Simulation summary

At the r²SCAN on r²SCAN+rVV10 geometries level, intact adsorbed Zr(NMe2)4 on surface-fluorinated (-111)-oriented monoclinic HfO<sub>2</sub> (fluorine areal density 18.3 nm⁻²) (coverage 0.76 per nm²) (remark: the surface is metastable, as it has a lower form; a bond of the surface opens) shows a shift of the vacuum level by the adsorbate (relative to the adsorbate-free surface) of -2.12 eV.
At the r²SCAN on r²SCAN+rVV10 geometries level, reacted ClF3 (split into Cl (on Si) and 3 × F (on Si)) on (OH + H)/Si<sub>0.5</sub>Ge<sub>0.5</sub>(100) (Si–OH and Ge–H on each dimer, alternate sides of the row) (coverage 0.82 per nm²) (remark: one random arrangement of the alloy; other products may be lower) shows a shift of the vacuum level by the adsorbate (relative to the adsorbate-free surface) of 0.24 eV.
According to r²SCAN on r²SCAN+rVV10 geometries, intact adsorbed ZrCl4 on β-phase Si<sub>3</sub>N<sub>4</sub>(0001) with F and NH densities of 6.0 and 6.0 per nm² (coverage 0.67 per nm²) has a shift of the vacuum level by the adsorbate (relative to the adsorbate-free surface) of 0.42 eV.
According to r²SCAN on r²SCAN+rVV10 geometries, reacted SiH2 (turned into CH5Si (with CH3 from the slab, on Si)) on α-cristobalite SiO<sub>2</sub> (101) with a trimethylsiloxy grafting density of 2.4 nm⁻² and a surface OH density of 2.4 nm⁻² (coverage 0.61 per nm²) (remark: one of several forms of this termination; other products may be lower) has a shift of the vacuum level by the adsorbate (relative to the adsorbate-free surface) of 0.06 eV.
At the r²SCAN on r²SCAN+rVV10 geometries level, intact adsorbed hexafluoroacetylacetone (enol) on wurtzite ZnO(10-10) fluorinated to 11.9 F/nm² (coverage 0.75 per nm²) (remark: the surface is metastable, as it has a lower form; at best metastable, as a reacted form is lower; a bond of the surface opens) shows a shift of the vacuum level by the adsorbate (relative to the adsorbate-free surface) of -0.86 eV.
At the r²SCAN on r²SCAN+rVV10 geometries level, intact adsorbed HfCl4 on pristine bixbyite-type In<sub>2</sub>O<sub>3</sub>(111) (coverage 0.56 per nm²) (remark: partly dissociated, with a bond stretched by over 18%; at best metastable, as a reacted form is lower) shows a shift of the vacuum level by the adsorbate (relative to the adsorbate-free surface) of 0.66 eV.
At the r²SCAN on r²SCAN+rVV10 geometries level, intact adsorbed GaMe3 on clean GaAs(110) slab (coverage 0.74 per nm²) (remark: at best metastable, as a reacted form is lower) shows a shift of the vacuum level by the adsorbate (relative to the adsorbate-free surface) of -0.03 eV.
At the r²SCAN on r²SCAN+rVV10 geometries level, reacted SiMe3Cl (split into C3H9Si (on O) and Cl (on Al)) on bare a-Al<sub>2</sub>O<sub>3</sub> (coverage 0.90 per nm²) (remark: one small patch, and a learned potential made the glass; other products may be lower) shows a shift of the vacuum level by the adsorbate (relative to the adsorbate-free surface) of -0.30 eV.
At the r²SCAN on r²SCAN+rVV10 geometries level, the adsorbed product of the step Si-H* + Sb(NMe2)3 → Si-Sb(NMe2)2* + HNMe2 on Si(100)-(2×1), with one H on each dimer atom (coverage 0.85 per nm²) (remark: the product may have lower forms) shows a shift of the vacuum level by the adsorbate (relative to the adsorbate-free surface) of -0.32 eV.
At the r²SCAN on r²SCAN+rVV10 geometries level, reacted MoF6 (turned into F6MoO (with O from the slab, on Ga)) on GaN(0001) slab with a mixed top termination of 75% Ga–OH and 25% Ga–H<sub>2</sub>O (coverage 0.95 per nm²) (remark: the slab has an unscreened polarization field; the surface is metastable, as it has a lower form; other products may be lower) shows a shift of the vacuum level by the adsorbate (relative to the adsorbate-free surface) of 0.89 eV.
According to r²SCAN on r²SCAN+rVV10 geometries, reacted SiCl4 (split into Cl3Si (on O) and Cl (with no bond to the surface)) on amorphous Ta2O5 with 4.7 OH per nm² (coverage 0.79 per nm²) (remark: one small patch, and a learned potential made the glass; the surface is metastable, as it has a lower form; other products may be lower) has a shift of the vacuum level by the adsorbate (relative to the adsorbate-free surface) of 1.34 eV.
At the r²SCAN on r²SCAN+rVV10 geometries level, reacted ClF3 (split into ClF2 (on O) and F (on Ti)) on TiO<sub>2</sub>(101) (anatase, clean surface) (coverage 0.86 per nm²) (remark: other products may be lower) shows a shift of the vacuum level by the adsorbate (relative to the adsorbate-free surface) of 0.49 eV.
According to r²SCAN on r²SCAN+rVV10 geometries, reacted EtSH (bonded to the surface, from which H2S came loose) on zinc-blende ZnS(110) at one H<sub>2</sub>S per top Zn, of which 1/3 have split into SH and H (coverage 0.82 per nm²) (remark: the surface is metastable, as it has a lower form; other products may be lower) has a shift of the vacuum level by the adsorbate (relative to the adsorbate-free surface) of -0.16 eV.
At the r²SCAN on r²SCAN+rVV10 geometries level, intact adsorbed ZrCl4 on a-Si<sub>2</sub>N<sub>2</sub>O with 1.7 NH<sub>2</sub>/nm², 3.4 OH/nm² and 3.4 NH/nm² (coverage 0.85 per nm²) (remark: one small patch, and a learned potential made the glass; the surface is metastable, as it has a lower form) shows a shift of the vacuum level by the adsorbate (relative to the adsorbate-free surface) of 1.15 eV.
According to r²SCAN on r²SCAN+rVV10 geometries, the adsorbed product of the step O-H* + O-AlMe2* → (O)2AlMe* + CH4 (earlier: AlMe3 monomer binds at O-H and loses Me as CH4) on hydroxylated hexagonal La2O3(0001), with 10.0 OH per nm² (coverage 0.83 per nm²) (remark: one of several forms of this termination; the surface is metastable, as it has a lower form; the product may have lower forms) has a shift of the vacuum level by the adsorbate (relative to the adsorbate-free surface) of 0.57 eV.